compound; symmetry; system; method; remark; result
Sc3Co2Cu; No. 123; -; DFT-r2SCAN; -; mean spins by Hirshfeld partitioning (Co) 1.11 μB
Sc3PtC; No. 221; -; DFT-r2SCAN; -; EFG Vzz (C) -0.01 ×10²¹ V/m²
Cr2CoIr; I4/mmm; -; r2SCAN with spin–orbit coupling; -; "magneto-crystalline anisotropy energy density K_MCA 2.22 MJ/m³; magnetocrystalline anisotropy energy 0.24 meV per magnetic atom"
Mg2SiO4; No. 36; P dopant on a Si site (PSi); r2SCAN with HSE06 band edges; -; "(+/-) defect level above the top of the valence band 4.64 eV; (+/-) defect level below the bottom of the conduction band 2.10 eV"
Sr2FeO3Cl; P4/nmm; -; r2SCAN with spin–orbit coupling; -; "magneto-crystalline anisotropy energy density K_MCA -0.17 MJ/m³; magnetocrystalline anisotropy energy -0.12 meV per magnetic atom"
1T-HfS2; No. 164; -; r2SCAN+rVV10 and r2SCAN; -; polaron mass for holes 1.3 m_0
In2F3; No. 2; -; r2SCAN shifted to the HSE06 gap; -; index of refraction n for 589 nm light 1.77
Fe2PtCu; I4/mmm; -; DFT-r2SCAN; -; "EFG Vzz (Pt) -8.52 ×10²¹ V/m²; Pt-site field-gradient asymmetry parameter 0.00"
Mn3Pd3Au2; No. 47; -; r2SCAN with spin–orbit coupling; -; mL(Au) with spins along the c direction 0.012 Bohr magnetons
CaAu2Zn3; No. 191; 197Au Mössbauer spectrum; DFT-r2SCAN; -; "gold quadrupole splitting Δ 1.89 mm/s; EFG Vzz (Au) 17.7 ×10²¹ V/m²; Au-site field-gradient asymmetry parameter 0.24"
Ag2GaBO4; No. 82; Mg dopant on a Ga site (MgGa), reservoirs: phases into which the host would decompose; r2SCAN with HSE06 band edges; further charges may be stable; ΔHf (EF = E_VBM + Eg/2) 0.62 eV
glassy Se-Sb-Te (21 at.% Sb and 19 at.% Te, balance Se); -; -; r2SCAN with HSE06's shift; -; "calculated optical gap E_opt from Tauc extrapolation 1.251 eV; real part of the refractive index at 1550 nm 3.186"
SrB2O4; Pbcn; at 300 K; DFT-r2SCAN; -; "lattice thermal conductivity (kL) 5.8 W m-1 K-1; isotopically pure lattice thermal conductivity 6.1 W m-1 K-1; lattice thermal conductivity of a polycrystal with 100 nm grains 5.0 W m-1 K-1; lattice thermal diffusivity 2.8 mm²/s; heat-capacity-weighted mean anharmonic linewidth relative to frequency (%) 2.4"
LiAgRhCl6; No. 163; -; DFT-HSE06; -; calculated energy gap 0.36 eV
MgAl2TiO6; No. 146; antisite Ti on the Al sublattice (TiAl), 3a position with (x, y, z) = (0, 0, 0.21); DD-RSH-CAM; -; (+/0) defect level below the bottom of the conduction band 2.00 eV
Pr2Ti2O5S2; No. 139; -; DFT-HSE06; -; intrinsic electron or hole concentration at 900 K 5.6e+14 cm^-3
BiMgAuTe3; No. 11; -; r2SCAN+rVV10; -; "second-order elastic constant C66 33.9 GPa; second-order elastic constant C25 4.2 GPa; second-order elastic constant C35 -4.0 GPa"
ZrWCr; No. 74; -; r2SCAN with spin–orbit coupling; -; "magneto-crystalline anisotropy energy density K_MCA 0.011 MJ/m³; magnetocrystalline anisotropy energy 0.0036 meV per magnetic atom"
Sr2VN3; No. 15; vanadium self-interstitial, growth conditions giving the lowest defect formation energy; r2SCAN with HSE06 band edges; -; ΔHf (EF = E_VBM + Eg/2) 1.85 eV
SiC; No. 186; -; DFT-r2SCAN; signs depend on the cell's orientation; "electronic contribution to the Pockels coefficient r51 0.53 pm/V; electronic contribution to the Pockels coefficient r13 0.55 pm/V; electronic contribution to the Pockels coefficient r33 -0.91 pm/V"
TaRhPtCu; I-4m2; -; DFT-r2SCAN; -; "EFG Vzz (Pt) 5.58 ×10²¹ V/m²; Pt-site field-gradient asymmetry parameter 0.00"
SrCaNi; No. 11; -; r2SCAN+rVV10; -; "EFG Vzz (Sr) -4.98 ×10²¹ V/m²; Sr-site field-gradient asymmetry parameter 0.39; size of the Sr NMR quadrupolar coupling CQ 36.7 MHz; highest-frequency Sr NQR line 6.05 MHz; EFG Vzz (Ca) -2.08 ×10²¹ V/m²; Ca-site field-gradient asymmetry parameter 0.80"
Fddd Sc2S3(001)/R3m GeTe(11-20) junction; -; -; r2SCAN+rVV10 with HSE06 band edges; this method missed its lab check; CBO (film relative to the substrate) -0.11 eV
PtS2 on PbI2; -; -; r2SCAN+rVV10; -; potential step due to the interface dipole 0.093 eV
HgHfS2; P3m1; -; r2SCAN+rVV10; -; "EFG Vzz (Hg) 2.16 ×10²¹ V/m²; Hg-site field-gradient asymmetry parameter 0.00; size of the Hg NMR quadrupolar coupling CQ 20.2 MHz; highest-frequency Hg NQR line 10.1 MHz; EFG Vzz (Hf) -2.70 ×10²¹ V/m²"
Ba2RhIr3Sb4; No. 115; -; DFT-r2SCAN; -; EFG Vzz (Rh) -1.99 ×10²¹ V/m²
Li2MgPuO4; No. 119; -; DFT-r2SCAN; -; on-site magnetic moment m_Pu 3.52 Bohr magnetons
P-3m1 SrMg2Bi2(10-11) on top of I-42d SiO2(101); -; -; r2SCAN+rVV10; -; "W_sep 0.47 J m-2; interface dipole potential step ΔV -0.60 eV"
Sc2FeCo2; Immm; -; r2SCAN with spin–orbit coupling; -; "magneto-crystalline anisotropy energy density K_MCA 0.84 MJ/m³; magnetocrystalline anisotropy energy 0.14 meV per magnetic atom"
MgZn4Se5; P3m1; -; r2SCAN with spin–orbit coupling; -; intrinsic thermopower at 900 K -855 μV/K
Li4Hg; No. 87; -; DFT-r2SCAN; -; "Li-site field-gradient asymmetry parameter 0.55; EFG Vzz (Hg) 5.00 ×10²¹ V/m²; Hg-site field-gradient asymmetry parameter 0.00"
Cu14AuAs; No. 38; -; DFT-r2SCAN; -; "EFG Vzz (Au) -13.2 ×10²¹ V/m²; Au-site field-gradient asymmetry parameter 0.94; size of the Au NMR quadrupolar coupling CQ 174 MHz; highest-frequency Au NQR line 99.1 MHz"